DFT results

* reaction Ru(CH3)Cp(CO)* → Ru(CH3)(Cp)* + CO* on Ru(0001): r2SCAN+rVV10//rev-vdW-DF2 (remark: this method puts whole depositions too far uphill) energy change of the surface reaction, each species adsorbed on its own -0.34 eV
* loss of one I atom from adsorbed SiI₂(CH₃)₂ to the Mo(110) surface, leaving SiI(CH₃)₂* and I*: rev-vdW-DF2 (remark: not checked against measurements) energy change of the surface reaction, each species adsorbed on its own -0.45 eV